{"compound": "ordered Hf0.5Zr0.5O2", "space_group": "#7", "system": "point defect V_Hf, net spin 1 μB at charge -3 and 0 μB at charge -4", "method": "HSE06 hybrid DFT", "remark": "one charge is never the lowest (negative U); the host also self-traps holes; such energies were too low in their lab check", "vertical emission energy for recombination of a valence band hole with the defect in charge state -4 [eV]": 0.38, "vertical optical ionization energy, hole to the valence band, initial charge state -3 [eV]": 3.45}
{"compound": "outward diffusion of N at the Si-terminated C49-TiSi2(021) surface", "system": "axes a < c < b, the most weakly bound atom of an adsorbed layer of 4.9 N atoms/nm² (4 per cell), with the others left on the surface, from its most stable site up to 2.37 Å deep to that on the surface", "method": "rev-vdW-DF2", "remark": "not checked against measurements; the real surface would probably be partly covered by its own adatoms", "overall energy barrier without zero-point correction [eV]": 0.62, "barrier zero-point correction ΔZPE [eV]": -0.02, "prefactor of the rate constant at 300 °C [s⁻¹]": 6.8e+12}
{"compound": "amorphous HfO2 with 6.7 F per nm²", "system": "band of the Hf-F stretch of F bonded to two Hf (3 modes per cell), 1.2 nm² cell", "method": "r²SCAN+rVV10", "remark": "such values missed their lab check in r2SCAN+rVV10; one small patch, and a learned potential made the glass; less sure, as it couples to atoms that were held", "harmonic band position averaged over modes with intensities as weights [1/cm]": 470}
{"compound": "zinc-blende GaP", "space_group": "#216", "system": "Si_Ga-Cd_Ga, charge 0, Cs symmetry, local vibrational mode: the 2nd highest of 3", "method": "PBEsol at r²SCAN's lattice", "harmonic frequency calculated in the 64-atom host supercell with one k-point [1/cm]": 446}
{"compound": "an extra Ti atom in amorphous HfAl2O5", "system": "mean over cells' lowest sites", "method": "DD-PBE0 on r²SCAN geometries", "remark": "not checked against measurements; a learned potential made the glass; an electronic state is unsure", "(3+/0) level relative to the valence band maximum [eV]": 5.34}
{"compound": "InGaZnO4:W (R3m) at a doping concentration of 4.9×10²⁰ cm⁻³ (4% of Zn replaced)", "system": "crystal with Ga and Zn in separate layers, periodic array of neutral dopants, at the undoped r2SCAN lattice, site symmetry 3m, no spin-orbit coupling", "method": "r2SCAN meta-GGA", "remark": "not checked against measurements", "mean energy of the 2nd-lowest spin-majority W d-like level in the CB above the VB edge [eV]": 4.36, "bottom of the second-lowest majority-spin W d level in the conduction band above the valence band edge [eV]": 4.32, "top of the second-lowest majority-spin W d level in the conduction band above the valence band edge [eV]": 4.41, "filling fraction of the second-lowest W d level in the conduction band for the majority spin [%]": 0.0, "fraction of the second-lowest majority-spin W d conduction-band state localized on W [%]": 51}
{"compound": "bare Co(0001) surface", "system": "S atom (bonded to H and C, and to 2 Co of the surface) of intact adsorbed BuSH, coverage 1.19 per nm²", "method": "PBEsol ΔSCF on r²SCAN+rVV10 geometries", "remark": "its lab check passed, but had no case like this; at best metastable, as a reacted form is lower", "S 2p3/2 core-level binding energy (CLBE, Fermi-level reference, aligned to one measured peak) [eV]": 163.77}
{"compound": "a-InGaZnO (In:Ga:Zn = 1:1:2)", "system": "Zn atom (bonded to 4 O at 1.91 to 2.01 Å), defect-free, quenched sample 8", "method": "r2SCAN meta-GGA", "remark": "such values missed their lab check; a learned potential made the glass", "nuclear quadrupole coupling constant C_Q of ⁶⁷Zn [MHz]": 43.3, "asymmetry η_Q of the quadrupole coupling tensor": 0.10}
{"compound": "rutile TiO2 with 2 Ti replaced by In and 2 interstitial hydrogen in a supercell of 8 formula units", "system": "lowest arrangement found, stress-free, space group Pm, the ideal rutile cell's axes a ≤ b, single domain at 0 K and fixed strain", "method": "r²SCAN+rVV10 with PBEsol's Born charges and ε∞", "remark": "this method missed its lab check; another form of the cell is lower in this method; the cell is polar, so this may be a frozen ferroelectric's response; undoped rutile TiO2 comes out much too soft", "minimum eigenvalue of the total (electronic + ionic) dielectric tensor": 23.8, "middle eigenvalue of the static dielectric tensor": 49.6, "maximum principal static relative permittivity": 120}
{"compound": "NH2 on the bare TiC(100) surface", "system": "coverage 0.82 per nm², intact", "method": "r²SCAN+rVV10", "adsorption-induced deformation energy of the surface [eV]": 0.40, "distortion energy of the adsorbate, E_dist,ads [eV]": 0.02, "interaction energy of the deformed adsorbate and surface [eV]": -2.70, "E_ads,nl (nonlocal dispersion part of the adsorption energy) [eV]": -0.15, "adsorption-induced change in zero-point energy [eV]": 0.22, "ω_max of the adsorbate (harmonic) [1/cm]": 3432}
{"compound": "amorphous SiOCN with 11% H (modelled as Si40O40N18C10H14)", "system": "reaction Si-C + HBr → Si-Br + H-C of one molecule with one Si-C bond, lowest found in a search over such bonds", "method": "rev-vdW-DF2 on r²SCAN+rVV10 geometries", "remark": "barely checked against measurements; the glass is a bond-switching model; probably about 0.2 eV too low, to judge by coupled cluster on molecules", "E_TS (vs. free gas + empty glass) [eV]": 0.65}
{"compound": "an O vacancy with added F near the interface of SiO2 on Si(001) (model 3)", "system": "0.4 Å into the amorphous SiO2 from interface 1", "method": "HSE06 hybrid DFT", "remark": "one site in one model; not checked against measurements", "E_b(F) at constant q = +1 (vs. free F atom, E_b > 0 means bound) [eV]": 7.44, "binding energy relative to an isolated F atom with the Fermi level at the Si valence band maximum (positive = bound) [eV]": 4.89}